WC gives ordered CaHf₀.₅Zr₁.₅Ir₂ (space group C222, No. 21) (remark: doubtful: it includes the strain energy of another functional's geometry) a formation energy from the elements of -0.68 eV/atom. HSE06 predicts that the (11-20) surface of Y2SnC (space group R-3m) (7.2 Å film) has a calculated VBM–CBM gap of 0.00 eV.